First-principles data

monoclinic Ba<sub>2</sub>SrWO<sub>6</sub> (space group C2/m) | r2SCAN, harmonic | lowest Γ-point optical phonon frequency (r2SCAN, negative if imaginary) 60 cm-1 | r2SCAN frequency of the highest-lying Γ phonon before the LO-TO correction 812 cm-1 | lowest r2SCAN phonon frequency at zone-boundary points q = G/2 (negative if imaginary) -21 cm-1 | softest unstable phonon frequency calculated with the r2SCAN functional (negative, or 0 if there is none) -21 cm-1 | maximum phonon energy ħω_max (r²SCAN) 814 cm-1
orthorhombic V<sub>5</sub>P<sub>2</sub>N (space group Pbam), element: V | r2SCAN, harmonic | lowest Γ-point optical phonon frequency (r2SCAN, negative if imaginary) 102 cm-1 | r2SCAN frequency of the highest-lying Γ phonon before the LO-TO correction 647 cm-1 | lowest r2SCAN phonon frequency at zone-boundary points q = G/2 (negative if imaginary) 68 cm-1 | softest unstable phonon frequency calculated with the r2SCAN functional (negative, or 0 if there is none) 0 cm-1 | maximum phonon energy ħω_max (r²SCAN) 647 cm-1 | phonon DOS centroid (r2SCAN) 316 cm-1
tetragonal CuCd<sub>2</sub>GaSe<sub>4</sub> (space group I-42m) | r2SCAN, harmonic | lowest Γ-point optical phonon frequency (r2SCAN, negative if imaginary) 50 cm-1 | r2SCAN frequency of the highest-lying Γ phonon before the LO-TO correction 229 cm-1 | lowest r2SCAN phonon frequency at zone-boundary points q = G/2 (negative if imaginary) 37 cm-1 | softest unstable phonon frequency calculated with the r2SCAN functional (negative, or 0 if there is none) 0 cm-1 | maximum phonon energy ħω_max (r²SCAN) 245 cm-1 | phonon DOS centroid (r2SCAN) 136 cm-1
orthorhombic RuTa<sub>2</sub>O<sub>7</sub>F (space group Cmmm) | harmonic phonons (r2SCAN, with PBEsol+U's Born charges) | lowest Γ-point optical phonon frequency (r2SCAN, negative if imaginary) 72 cm-1 | r2SCAN frequency of the highest-lying Γ phonon before the LO-TO correction 831 cm-1 | lowest r2SCAN phonon frequency at zone-boundary points q = G/2 (negative if imaginary) 39 cm-1 | softest unstable phonon frequency calculated with the r2SCAN functional (negative, or 0 if there is none) 0 cm-1 | maximum phonon energy ħω_max (r²SCAN) 1000 cm-1 | phonon DOS centroid (r2SCAN) 378 cm-1